a mean-field microkinetic model on r2SCAN+rVV10//rev-vdW-DF2 (worse than guessing on published processes) gives thermal ALD Ru from Ru(Me-amd)2(CO)₂ with successive O₃ and H₂ exposures on Ru(10-15) (doses: 10 Pa for 2 s then 100 Pa for 10 s then 100 Pa for 10 s, with 5 s purges, Me-amd: N,N'-dimethylacetamidinate) (remark: this model missed its lab check; every site acts as a step edge in the model; the precursor already loosens a ligand as it lands; the model has no sink for the precursor's carbon, so any that stays limits growth; self-limited growth) a net GPC (Ru, 200 °C) of 6.9 atoms/nm², a net GPC (Ru, 300 °C) of 10 atoms/nm² and a net GPC (Ru, 400 °C) of 6.6 atoms/nm².